Computed values

## Ca₂Rh in Fm-3m, Rh-site Pb, sublattice concentration 1/16
GGA-PBEsol results
mean density of states in a window of roughly ±0.4 eV centred on EF: 0.546 states/eV per atom